With Boltzmann equation in PET-MAD, on a structure that the potential relaxed and DFT didn't, we obtain for HgGe2Te5 [C2221] (temperature: 300) a mean lattice thermal conductivity κL at room temperature (BTE, machine learning potential) of 0.94 W m⁻¹ K⁻¹, a highest principal lattice thermal conductivity at room temperature from the Peierls–Boltzmann equation with a machine-learned force field of 1.08 W m⁻¹ K⁻¹, a phonon thermal conductivity κph in the direction where it is lowest, from the Boltzmann equation with an ML potential at room temperature of 0.74 W m⁻¹ K⁻¹, a highest-to-lowest directional ratio of lattice thermal conductivity κl at room temperature obtained by solving the BTE with a machine learning potential (MLP) of 1.45, an average lattice thermal conductivity without isotope scattering at room temperature from the Boltzmann transport equation with a machine-learned interatomic potential of 0.96 W m⁻¹ K⁻¹ and a mean ratio of phonon linewidth to phonon frequency at room temperature from the Boltzmann equation with MLIP force constants of 2.30 %.